DFT results

YZnSbO (R$\bar{3}$m, rhombohedral) by MACE-MPA-0 (machine-learned potential) → formation energy per atom -1.7 eV atom⁻¹
AgLaYAl (F$\bar{4}$3m, cubic) by LAK → formation energy per atom -0.3 eV atom⁻¹
Li$_{4}$NI (P4/nmm, tetragonal) by PET-MAD-S 1.6+D3(BJ) (machine-learned potential) → formation energy per atom -0.6 eV atom⁻¹
In4Si3GeO14 (Pm) by GGA-PBEsol → formation energy per atom -2.1 eV atom⁻¹
MgWS$_{4}$ (C2/c, monoclinic) by r²SCAN (remark: doubtful: it includes the strain energy of another functional's geometry) → formation energy per atom -0.8 eV atom⁻¹
YScZnAg (F$\bar{4}$3m, cubic) by r²SCAN → formation energy per atom -0.3 eV atom⁻¹
PNSe (I2$_{1}$2$_{1}$2$_{1}$, orthorhombic) by RPA@r2SCAN → formation energy per atom 0.0 eV atom⁻¹
Sc$_{4}$GeSe$_{2}$P (P2/m, monoclinic) by MACE-MPA-0 (machine-learned potential) → formation energy per atom -1.4 eV atom⁻¹